Computed values

PET-OMAD-S+D3(BJ) (machine-learned potential) predicts that Bi2S2Se (#166) has a frequency of the lowest Γ-point optical mode (negative values denote imaginary frequencies) of 46.26 cm⁻¹.
rev-vdW-DF2 predicts that As2SeOBr2 (#6) has an electron effective mass of 0.43 m_e.
LDA gives ZnAl2SnN4 (Pm) (+1% biaxial strain in the (001) plane) a volume per atom of 11.8 Å³/atom.
SG4 gives β-cristobalite SiO2 (I-42d) (+4.5% shear strain between [100] and [001]) (remark: doubtful) a hole effective mass (harmonic mean over directions) of 2.256 m_e.